AlGa2B2Sb5 (No. 8) by r2SCAN+D3(BJ) => enthalpy of formation 0.11 eV atom⁻¹